HSE run on VTe [Cmcm], on the lattice of VSe finished: net moment = 0.00 μB/atom
r²SCAN run on Pb3Hg2S3Te2 [I-4m2], on the lattice of Cd3Hg2S3Te2 finished: hole mass (harmonic mean over directions) = 1.056 m_e
PET-OMAD-S (machine-learned potential) run on MgPbSn2Te4 [Imma], Imma order with 46% unlike pairs finished: volume = 30.5 Å³/atom
DFT-LDA run on tetragonal ordered PbTe0.5Se0.5 [#123] finished: density of states within about 0.2 eV of the Fermi level = 0.718 states/eV per atom
HSE12s run on hexagonal Ti4AlN3 [#194], +3% (10-10) biaxial strain, out-of-plane dimension fixed finished: calculated band gap = 0.00 eV; vs experimental value: unstrained Ti4AlN3 (P63/mmc): band gap = 0 eV (a metal, no gap)
GGA-PBEsol run on orthorhombic MgSbF5 [#71] finished: shear modulus (Hill average) = 31.78 GPa, Young's modulus (Hill average) = 83.84 GPa, Poisson's ratio (Hill average) = 0.319, longitudinal speed of sound in a polycrystal = 5.557 km/s, transverse speed of sound in a polycrystal = 2.866 km/s, elastic Debye temperature = 389.3 K
DSH run on orthorhombic stannous oxide (SnO) [#29] finished: onset of strong absorption (10 per μm) = 3.554 eV, reflectance at 589 nm = 19.52 %, refractive index at 589 nm = 2.583, extinction coefficient at 589 nm = 0.000, refractive index at 193 nm = 1.718, extinction coefficient at 193 nm = 1.327; vs experimental value: SnO (P4/nmm): refractive index = 2.78 (at 589 nm)
GGA-PBEsol run on tetragonal Mg2HfZrCo2Ga2 [#115], at the lattice parameters of Mg2HfZrRh2Ga2 finished: net moment = 0.16 μB/atom
HSE run on tetragonal Sn2MnTe2F2 [#115] finished: calculated band gap = 1.07 eV
r²SCAN run on Ta2Zn [Fmmm], +1% uniaxial strain along [010] finished: lattice constant a = 3.537 Å, lattice constant b = 4.358 Å, lattice constant c = 13.16 Å, density = 13.99 g/cm³, mean distance to the nearest neighbour = 2.786 Å, shortest distance from Ta to its first shell of neighbours = 2.786 Å
r²SCAN run on tetragonal Hf2Pt2Co2ZnGa [#115], 1.5 GPa finished: density of states within about 0.2 eV of the Fermi level = 0.231 states/eV per atom, spin polarisation near the Fermi level = 95.87 %, largest spin moment on one atom = 1.555 μB
HSE run on hexagonal ordered Ge0.75Si0.25C [#187], -2% [11-20] uniaxial strain finished: calculated smallest direct gap = 2.343 eV
GGA-PBEsol run on trigonal Mn4FeAl2O [#164] finished: density = 6.515 g/cm³, mean distance to the nearest neighbour = 2.306 Å, lattice constant a = 2.631 Å, lattice constant c = 14.70 Å, mean distance from the Mn site to its 3 nearest neighbours = 2.232 Å
PET-OMAD-S (machine-learned potential) run on monoclinic Hf2TiPd4As4 [#6] (remark: without LO-TO splitting) finished: top optical phonon = 281 cm-1
PET-OMat-S (machine-learned potential) run on tetragonal NdAuIn3 [#107] finished: volume = 25.7 Å³/atom
DFT-LDA run on tetragonal Rb2TlScCl6 [#123] finished: density of states within about 0.2 eV of the Fermi level = 0.155 states/eV per atom